DFT results

With EV93, we obtain for V3CP (Cmcm) (ε_biax = +1% in the (001) plane, all other strains zero) a DOS near EF (about ±0.2 eV) of 0.755 states/eV per atom.

With B3LYP, we obtain for Ge7Si (P-4m2) (under biaxial strain of -1.6% in the (001) plane) (remark: doubtful: the k-mesh, or the interpolation on it, may be too coarse) a calculated Eg^dir of 1.653 eV.

With PBEsol, we obtain for MgCd2Sn2S5 (R-3m) a ΔHf of -0.69 eV atom⁻¹.

Calculations on fluorite-type SnO2 with HSE06 yield a ΔHf of -1.43 eV atom⁻¹. In the lab, SnO2 (cassiterite, P42/mnm) shows a formation enthalpy of -577.63 kJ/mol (298 K).

Calculations on Fe3Pt2Ni5 (P3m1) with MACE-MPA-0 (machine-learned potential) yield a shear modulus (VRH average) of 65.63 GPa, a VRH Young's modulus of 176.7 GPa, an elastic modulus C11 of 292.9 GPa, an elastic modulus C12 of 166.0 GPa, an elastic modulus C13 of 119.4 GPa and an elastic modulus C33 of 324.4 GPa.

With HSE06, we obtain for LaPdSi2 (Cmcm) a shear modulus (VRH average) of 58.42 GPa, a VRH Young's modulus of 149.6 GPa, a Voigt-Reuss-Hill Poisson ratio ν_VRH of 0.281, a polycrystalline P-wave velocity of 5.459 km/s, a transverse acoustic velocity vT in polycrystalline form of 3.014 km/s and a Debye temperature from elastic constants of 371.7 K.

Calculations on NbIrCuAl (P-43m) with BEEF-vdW yield a ΔHf of -0.39 eV atom⁻¹.

Calculations on CaRuPb2O6 (R-3) (R-3 atomic arrangement with 57% mixed pairs) with HISS (remark: doubtful: the run may have ended in a false, metastable or unconverged electronic or spin state) yield a calculated band-gap energy of 0.00 eV.